With PBEsol, we obtain for Nb (Im-3m) (in tension along [110], other stresses relaxed) (remark: past the first instability in r2SCAN) a true tensile stress σ at ε = 45% of 29.5 GPa and a true tensile stress σ at ε = 47.5% of 29.0 GPa.